Computed values

r²SCAN run on CaSnO3 (P4/mbm, No. 127), on the lattice of CaZrO3 finished: electron effective mass m* = 0.29 m_0